formula	symmetry	case	theory	remark	result
C₂₀H₂₆O₁₆Zn₂	P1̄	electrons as charge carriers	HSE06+SOC	-	Seebeck coefficient S at T = 600 K and doping concentration 1e+18 cm⁻³ -693 μV/K; Seebeck coefficient S at T = 600 K and doping concentration 1e+19 cm⁻³ -495 μV/K; Seebeck coefficient S at T = 600 K and doping concentration 1e+20 cm⁻³ -295 μV/K; Seebeck coefficient S at T = 600 K and doping concentration 1e+21 cm⁻³ -82 μV/K
HgAg₂GeTe₃Se	Cm	-	r²SCAN+rVV10	-	average on-site force constant of Ag 56 N/m; average on-site force constant of Hg 56 N/m; average on-site force constant of Ge 159 N/m; average on-site force constant of Te 109 N/m; average on-site force constant of Se 112 N/m
FeLiSe₄O₁₀	Pnc2	at T = 300 K	r²SCAN+U	-	Λ_median of heat-carrying phonons 17 nm; κ-weighted median phonon speed 2.3 km/s; median phonon lifetime (heat-carrying modes) 7.1 ps
barium tin niobium oxide Ba₆SnNb₄O₁₈	R3̄m	-	DFT-r2SCAN	-	effective LO phonon energy ħω_LO 61 meV
calcium manganese phosphide CaMn₂P₂	P3̄m1	at T = 600 K	DFT-r2SCAN	-	lattice thermal conductivity along the a axis within a single 100 nm grain 3.7 W/(m·K); grain-interior phonon thermal conductivity parallel to b at 100 nm grain size 3.7 W/(m·K); c-axis lattice thermal conductivity of a single 100 nm grain 3.0 W/(m·K)
lithium titanium oxide Li₄TiO₄	Cmcm	-	DFT-r2SCAN	-	volume 10 Å^3/atom
PaPt3	P63/mmc	-	DFT-r2SCAN	-	energy below which phonons contribute half of the electrical resistivity at 77 K 9.0 meV
rubidium potassium rhodium fluoride Rb₂KRhF₆	Fm3̄m	hole carriers	HSE06+SOC	The holes are so heavy that they may hop rather than move in bands, which the calculation assumes	Seebeck coefficient S at T = 600 K and doping concentration 1e+18 cm⁻³ 829 μV/K; Seebeck coefficient S at T = 600 K and doping concentration 1e+19 cm⁻³ 630 μV/K; Seebeck coefficient S at T = 600 K and doping concentration 1e+20 cm⁻³ 432 μV/K; Seebeck coefficient S at T = 600 K and doping concentration 1e+21 cm⁻³ 228 μV/K
NbTlOBr₄	C2	-	r²SCAN+rVV10 and r²SCAN	-	electron Fröhlich parameter αe 3.57; electron polaron binding energy 80 meV; Frohlich coupling strength for holes 2.62; polaron binding energy Ep (holes) 57 meV; polaron-renormalized hole effective mass 1.3 m_0; effective LO phonon energy ħω_LO 20 meV
ScPSe₂S₂	P1̄	electrons as charge carriers	r²SCAN+SOC	-	Seebeck coefficient S at T = 600 K and doping concentration 1e+18 cm⁻³ -627 μV/K; Seebeck coefficient S at T = 600 K and doping concentration 1e+19 cm⁻³ -429 μV/K; Seebeck coefficient S at T = 600 K and doping concentration 1e+20 cm⁻³ -233 μV/K; Seebeck coefficient S at T = 600 K and doping concentration 1e+21 cm⁻³ -64 μV/K
barium indium oxide Ba₄In₆O₁₃	Iba2	hole carriers	HSE06+SOC	-	maximum S²σ/τ at 300 K 5.6 ×10¹⁰ W/(m K² s); maximum S²σ/τ at 600 K 11 ×10¹⁰ W/(m K² s); maximum S²σ/τ at 900 K 16 ×10¹⁰ W/(m K² s)
Al₂MgTe₂Se₂	C2	hole carriers	HSE06+SOC	-	maximum S²σ/τ at 300 K 22 ×10¹⁰ W/(m K² s); maximum S²σ/τ at 600 K 41 ×10¹⁰ W/(m K² s); maximum S²σ/τ at 900 K 50 ×10¹⁰ W/(m K² s)
VZnAsO₆	P3̄1c	electrons as charge carriers	HSE06+SOC	-	maximum S²σ/τ at 300 K 8.0 ×10¹⁰ W/(m K² s); maximum S²σ/τ at 600 K 30 ×10¹⁰ W/(m K² s); maximum S²σ/τ at 900 K 44 ×10¹⁰ W/(m K² s)
Be2Sn2As3P	C2	holes	HSE06+SOC	-	Seebeck coefficient S at T = 300 K and doping concentration 1e+18 cm⁻³ 364 μV/K; Seebeck coefficient S at T = 300 K and doping concentration 1e+19 cm⁻³ 196 μV/K; Seebeck coefficient S at T = 300 K and doping concentration 1e+20 cm⁻³ 95 μV/K; Seebeck coefficient S at T = 300 K and doping concentration 1e+21 cm⁻³ 33 μV/K
aluminum tantalum oxide AlTaO₄	P2₁/c	at T = 300 K	DFT-r2SCAN	-	Λ_median of heat-carrying phonons 19 nm; κ-weighted median phonon speed 3.4 km/s; median phonon lifetime (heat-carrying modes) 5.6 ps
Zr2CuSb3	P-4m2	-	PBEsol+SOC	-	ħΩ_p 3.4 eV; RMS Fermi speed 0.40 ×10⁶ m/s; sum of the spin-up and spin-down DOS at the Fermi energy 0.59 per eV per atom; total e–ph coupling constant 0.43; transport electron-phonon coupling constant 0.47; median phonon energy weighted by α_tr²F(ω)/ω 13 meV
bismuth magnesium scandium oxide BiMg₂ScO₆	R3	electrons as charge carriers	r²SCAN+SOC	-	Seebeck coefficient S at T = 900 K and doping concentration 1e+18 cm⁻³ -604 μV/K; Seebeck coefficient S at T = 900 K and doping concentration 1e+19 cm⁻³ -408 μV/K; Seebeck coefficient S at T = 900 K and doping concentration 1e+20 cm⁻³ -224 μV/K; Seebeck coefficient S at T = 900 K and doping concentration 1e+21 cm⁻³ -102 μV/K
In3S4	Fd-3m	In 3d core level, reference: indium, in space group 139	DFT-r2SCAN	-	Fermi-level-referenced binding energy (BE) 444.59 eV; XPS chemical shift 0.69 eV; core-level shift excluding final-state screening 0.96 eV; final-state contribution to the core-level shift -0.28 eV
cesium vanadium sulfide CsVS₂	C2/c	at T = 600 K	r²SCAN+rVV10	-	v_median of heat carriers along the axis of smallest κ 1.3 km/s; median phonon lifetime (heat-carrying modes, minimum-κ direction) 4.8 ps
Ag2Cr2GeS6	C2/m	at 300 K	DFT-r2SCAN	-	ω at 50% κph accumulation (100 nm grains) 93 cm⁻¹; ω at 90% κph accumulation (100 nm grains) 180 cm⁻¹
CrAlSbO₆	P4₂nm	at T = 600 K	r²SCAN+U	-	phonon frequency below which 50% of the heat is carried 100 cm⁻¹; phonon frequency below which 90% of the heat is carried 315 cm⁻¹
Ge₃Se₂S	C2/m	-	DFT-r2SCAN	has imaginary modes; may be too low, without LO-TO splitting	maximum phonon frequency 231 cm⁻¹
sodium lithium iridium oxide Na₂LiIrO₄	P2/m	-	DFT-r2SCAN	-	first-neighbor distance r(Ir–O) 1.90 Å; first-neighbor distance r(Li–O) 2.07 Å; first-neighbor distance r(Na–O) 2.27 Å
Bi₂S₃O₁₂	C2/c	-	DFT-r2SCAN	-	√⟨u²⟩ per Cartesian component for Bi at 298 K 0.100 Å; √⟨u²⟩ per Cartesian component for S at 298 K 0.095 Å; √⟨u²⟩ per Cartesian component for O at 298 K 0.129 Å